In in I4/mmm, Ga substituting for In, 1 in 32 by optPBE-vdW => substitution energy E$_{sub}$ 0.1 eV
Cs$_2$RhF$_4$Cl$_2$ in I4/mmm, (100) surface, t$_{film}$ = 13.8 Å by r²SCAN+D3(BJ)-ATM => surface energy 0.2 J/m2
In$_2$Te in C2/m by r2SCAN => mean density of states in a window of roughly ±0.2 eV centred on E$_F$ 0.344 states/eV per atom
La$_4$Ge$_3$ in I$\bar{4}$3d, $\mathrm{Bi_{Ge}}$, substitution level 1/12 by optB88-vdW (remark: doubtful) => mean density of states in a window of roughly ±0.4 eV centred on E$_F$ 0.645 states/eV per atom
Mn$_3$TeO$_8$ in C2/m, $\mathrm{N_{O}}$ (site 1 of 3), 6.25% N doping by r²SCAN+rVV10 (remark: not the ground state) => lattice parameter a 9.250 Å, lattice constant b 5.872 Å, c-axis length 4.627 Å, avg. dopant–NN distance (3 neighbors) 1.915 Å, relative change in mean atomic volume 0.831 %
Mn5Si3-type Zr5Si3 in P63/mcm, Pt substituting for Si, 1 in 12 by HSE06 => mean density of states in a window of roughly ±0.4 eV centred on E$_F$ 0.450 states/eV per atom
Ir3Zn in I4/mmm by SOGGA => mean density of states in a window of roughly ±0.4 eV centred on E$_F$ 0.639 states/eV per atom
FrSbO$_3$ in R$\bar{3}$ by HSE06 => calculated widest band gap in the vicinity of the Fermi level 4.036 eV, calculated E$_{LUMO}$ − E$_{HOMO}$ 4.036 eV
Al5P3As2 in C2, (100) surface, 13.2 Å film by PBEsol => CBM depth below vacuum 4.8 eV
WMo$_2$VSe$_8$ in Pmm2 by LDA => mean density of states in a window of roughly ±0.4 eV centred on E$_F$ 0.362 states/eV per atom
RhPdZnGa in P4mm by r²SCAN+D3(BJ)-ATM => mean density of states in a window of roughly ±0.4 eV centred on E$_F$ 0.318 states/eV per atom
CdHgS$_2$ in Pna2$_1$, $\mathrm{Au_{Hg}}$, substitution level 1/8 by r2SCAN => lattice parameter a 7.173 Å, lattice constant b 8.335 Å, c-axis length 6.814 Å, avg. dopant–NN distance (4 neighbors) 2.482 Å, relative change in mean atomic volume -0.999 %